Simulation summary

We ran PBEsol+DMFT on 2H-NbSe2 ([11-20] axis strained uniaxially by +1%) and found that its long-time d-shell moment in the paramagnet (maximum over sites) is 0.294 Bohr magnetons, its largest instantaneous d-shell magnetic moment is 1.713 Bohr magnetons and its quasiparticle mass renormalization is 1.210.

We ran HSE06+D3(BJ) on Pt3TeSSe4 (space group P3m1, trigonal) and found that its density of states N(E) averaged over approximately E_F ± 0.2 eV is 0.115 states/eV per atom.